Simulation summary

| crystal | case | theory | remark | specific resistance added to the clean boundary's [fΩ m²] | specific resistance [fΩ m²] | mean electron reflection probability [%] | Landauer conductance per area [×10¹⁵ S/m²] |
|---|---|---|---|---|---|---|---|
| Sn on the Co site at the Σ11 (113)[1-10] symmetric tilt grain boundary of fluorite-structured CoSi2 | 1.07 solute atoms/nm² | LAK + Landauer transport | the same calculation in r2SCAN missed its lab check on pure metals' clean boundaries; may not be converged | 0.62 | 2.68 | 68.0 | 0.2540 |